Calculated properties

According to r2SCAN, diffusion of Mo along the fcc Rh Σ5 (210)[001] symmetric tilt GB (remark: this method missed its lab check) has a migration barrier of the pair of substitutional Mo and a vacancy on Rh sites (along [001]) of 1.29 eV, a migration barrier of the pair of substitutional Mo and a vacancy on Rh sites (along [1-20]) of 1.57 eV, a migration barrier of the Mo interstitial or interstitialcy (along [001]) of 0.96 eV and a migration barrier of the Mo interstitial or interstitialcy (along [1-20]) of 1.29 eV.